Zr-doped InGaZnO4 (R3m, 11.1% of Ga sites substituted, 1.4×10²¹ cm⁻³), Ga/Zn layer-ordered crystal, periodic neutral dopants, pristine r2SCAN cell, no SOC / LAK on r²SCAN geometries (remark: the same calculation in HSE06 missed its lab check) / m_opt,∥c (undoped host, RBA, matched electron concentration): 0.518 m_e / basal-plane (⊥ c) electron conductivity mass of the pristine host under equivalent rigid-band n-type doping: 0.444 m_e
a shorted capacitor of polar (Pca21) Hf0.5Zr0.5O2 (001) on W(110) and under Mo(110), 8 cation planes thick, ordered alloy, bcc W and bcc Mo strained to fit the film, abrupt single-domain model, polarization counted from cubic fluorite, polarized away from the top interface, planes counted from the interface that the polarization points away from / r²SCAN+rVV10 (remark: not checked against measurements) / layer-averaged cation Bader charge (cation layer 7): 2.66 e / layer-averaged cation Bader charge (cation layer 8): 2.29 e
one Y adatom on freestanding monolayer h-BN with a ring vacancy of six atoms / rev-vdW-DF2 on r²SCAN+rVV10 geometries (remark: the same calculation in r2SCAN+rVV10 missed its lab check) / depth of the deepest binding site below the free-atom energy (positive if bound): 8.01 eV / energy of the lowest-energy site referenced to the adatom on the pristine sheet: -7.44 eV
silicon, Hf(i), total magnetic moment 3 μB for q = +1 and 2 μB for q = 0 / HISS (remark: the spin is unsure; such barriers missed their lab check, and real ones can be far lower) / Marcus-theory energy barrier to electron capture, initial charge +1: 0.16 eV
β-silicon nitride, (C(Si) + Mg(Si)) complex, charge state 0 / r2SCAN meta-GGA (remark: such values missed their lab check) / N 1s binding energy shift relative to defect-free bulk in the initial-state approximation (single atom 0.8 Å from the defect centre): -0.10 eV / N 1s binding energy shift relative to defect-free bulk in the initial-state approximation (single atom 2.0 Å from the defect centre): 1.24 eV / N 1s binding energy shift relative to defect-free bulk in the initial-state approximation (single atom 2.4 Å from the defect centre): -1.66 eV / Si 2p binding energy shift relative to defect-free bulk in the initial-state approximation (single atom 2.5 Å from the defect centre): -0.02 eV / N 1s binding energy shift relative to defect-free bulk in the initial-state approximation (single atom 2.5 Å from the defect centre): 1.50 eV / Si 2p binding energy shift relative to defect-free bulk in the initial-state approximation (single atom 2.6 Å from the defect centre): -0.28 eV
clean molybdenum (110) surface, ordered monolayer of the phosphonic acid C11H25O4P (R-PO(OH)2 → RPO3H* + ½ H2, R = 11-hydroxyundecyl), molecular coverage 4.09 nm⁻², 2 per periodic cell / optB88-vdW on rev-vdW-DF2 geometries (remark: not checked against measurements) / energy of reaction per attached molecule starting from the unfunctionalised substrate and the gas (negative if downhill): -4.17 eV
adsorbate-free (010) face of NiSi (Miller indices referred to the Pnma cell with b shortest), H2 adsorbed, lateral cell area: 1.13 nm² / r²SCAN+rVV10 (remark: the slab has a lower form) / change in the cell's dipole moment on adsorption (positive if its positive end points outward): 0.14 e Å / work function change ΔΦ on adsorption: -0.22 eV / ΔE_ZPE of adsorption: 0.13 eV / ΔS_ads (harmonic, 250 °C, 1 bar): -114 J/(mol K)
gas-phase dissociative ionization e⁻ + Zn(OtBu) → Zn⁺ + OtBu + 2 e⁻ / PBE0-D3(BJ)//ωB97X-D3(BJ) (remark: not checked against measurements) / E_th (thermochemical, 0 K): 10.52 eV
a-InGaZnO4 cooled at a rate of 270 × 10¹² K/s, O atom (bonded to 3 In at 2.05 to 2.10 Å), no defects, quench #1 / LAK on r²SCAN geometries (remark: such values missed their lab check; a learned potential made the glass) / NQCC C_Q for ¹⁷O: 3.74 MHz
interstitial Se inside the layer of free-standing Janus 2H-WSSe monolayer / r²SCAN+rVV10+SOC (remark: the same atoms are lower as another defect; such values missed their lab check) / transition level ε(+2/+1) measured from the VBM: -0.45 eV / transition level ε(+2/+1) measured down from the CBM: 2.03 eV / vacuum-aligned ε(+2/+1): -5.88 eV / transition level ε(+1/0) measured from the VBM: 0.11 eV / transition level ε(+1/0) measured down from the CBM: 1.47 eV / vacuum-aligned ε(+1/0): -5.32 eV
single Pt atom on S-deficient freestanding monolayer 1T-SnS2, one S atom removed from the top surface / r²SCAN+rVV10 (remark: not checked against measurements) / activation energy for penetration of the sheet from its lowest-energy site: 2.17 eV
fluorinated α-Al2O3(0001), with 15.3 F per nm², reaction Al(OH)2* + F* + H2O(g) → Al(OH)3* + HF(g) at a top Al atom (originally bonded to 3 O and 3 F), 1.37 nm² cell / RPBE//r²SCAN+rVV10 (remark: not checked against measurements) / reaction energy for uptake of the ligand: 0.46 eV
TiN(100) (clean surface), Cl atom (bonded to Zr, and to Ti of the surface; one of 4 alike) of intact adsorbed ZrCl4, surface coverage 0.86 nm⁻² / RPBE ΔSCF on r²SCAN+rVV10 geometries (remark: its lab check passed, but had no case like this) / Cl 2p3/2 core-level binding energy (CLBE, Fermi-level reference, aligned to one measured peak): 199.39 eV
(2×2) phase of fcc-site O on Ir(111) at 1/4 ML coverage, C atom (bonded to H and 2 C; one of 4 alike) of intact adsorbed benzotriazole, surface coverage 0.98 nm⁻² / r²SCAN on r²SCAN+rVV10 geometries (remark: a charge-transfer final state, so the main line may lie higher) / final-state partial charge on C from Bader analysis, including the charge of the core hole: -1.26 e / core-hole-induced increase in the adsorbate's Bader electron count (overestimates CT): 0.80
aluminum-doped In2O3 (Ia-3) with [Al_In] = 1.9×10²¹ cm⁻³ (6.25% of that sublattice), periodic supercell, dopant charge state q = 0, site next to 6 O, undoped r2SCAN cell parameters, site point group -3, SOC not included / HSE06 on r²SCAN geometries (remark: not checked against measurements; another form is close in energy, and other methods may prefer it) / host-core-aligned shift of the valence band maximum (VBM) with doping: 0.050 eV / valence-band-edge spectral weight after doping: 88 % / Al character of the VBM: 0.1 % / doping-induced conduction band edge shift (aligned at the host cores): 0.053 eV / conduction-band-edge spectral weight after doping: 100 % / Al-projected weight of the conduction-band edge: 1.7 %
Pca2₁ HfO2 with In on 3.12% and Ta on 3.12% of the cation sites, zero stress, single Hf30InTaO64 SQS, single domain, axis 1 ∥ long axis, axis 3 ∥ P (fluorite reference) / r²SCAN+rVV10 (remark: not checked against measurements) / piezoelectric stress constant e33: -1.40 C/m² / piezoelectric stress constant e31: -1.69 C/m² / piezoelectric stress constant e32: -1.45 C/m² / piezoelectric stress constant e15: -0.24 C/m² / piezoelectric stress constant e24: 0.63 C/m²
dissociative (e,2e) ionization of gas-phase SnF(NH2)2 to NH2⁺ and neutral SnF(NH2) / CCSD(T)//ωB97X-D3(BJ) (remark: not checked against measurements) / E_th (thermochemical, 0 K): 12.23 eV
gallium(III) phosphide, Ta(Ga) / r²SCAN with HSE06 band edges (remark: spin-orbit coupling matters here, and is left out; less sure for a partly filled d or f shell) / transition level ε(+2/+1) measured from the VBM: 0.33 eV / transition level ε(+2/+1) measured down from the CBM: 1.93 eV / transition level ε(+1/0) measured from the VBM: 0.80 eV / transition level ε(+1/0) measured down from the CBM: 1.46 eV / transition level ε(0/−1) measured from the VBM: 2.09 eV / transition level ε(0/−1) measured down from the CBM: 0.17 eV
H2O on the Si/Ti-terminated C54 TiSi2(131) surface (a < b < c setting) / r²SCAN+rVV10//rev-vdW-DF2 (remark: the same calculation in rev-vdW-DF2 missed its lab check) / energy of adsorption (negative = exothermic): -1.25 eV
atomic O adsorbed on a free monolayer of WSe2, coverage 0.66 per nm² / ωB97M-V//r²SCAN+rVV10 (remark: not checked against measurements) / adsorption energy, defined as E(adsorbate/surface) − E(surface) − E(free adsorbate): -2.88 eV / adsorption energy with respect to 1/2 O2(g): -0.20 eV
gas-phase dissociative ionization e⁻ + TMDSO → CH3SiHOSiH(CH3)2⁺ (rearranged) + CH3 + 2 e⁻, parent molecule: 1,1,3,3-tetramethyldisiloxane / PBE0-D3(BJ)//ωB97X-D3(BJ) (remark: not checked against measurements) / E_th (thermochemical, 0 K): 9.95 eV
the reaction SiO* → O* + Si* on Al-terminated RuAl(100) / harmonic transition-state theory on r²SCAN+rVV10//rev-vdW-DF2 (remark: the same calculation in rev-vdW-DF2 missed its lab check on barriers) / lg(k_fwd/s⁻¹) at 200 °C: 1.3 / lg(k_fwd/s⁻¹) at 300 °C: 3.3 / lg(k_fwd/s⁻¹) at 400 °C: 4.8 / log10 k_b (s⁻¹ per site, unit coverages) at 300 °C: 4.5 / common logarithm of the reaction probability per molecule striking the surface from the gas at 300 °C: 0.0
the gas-phase dissociation Co(allyl)(CO)3⁺ → Co(allyl)(CO)2 + CO⁺ / ωB97M-V//ωB97X-D3(BJ) (remark: not checked against measurements; the double hybrid and the other functionals disagree) / fragmentation energy at 0 K: 8.33 eV
gas-phase reaction Rh(CH2CHCH2)3 → Rh(CH2CHCH2) + CH2CHCH2CH2CHCH2 / transition-state theory on PBE0-D3(BJ) with Lindemann falloff (remark: the same calculation in ωB97M-V missed its lab check on main-group rates; the saddle lies below the separated products) / base-10 logarithm of the reaction rate constant in s⁻¹ at 300 °C in N2 at 100 Pa: 0.7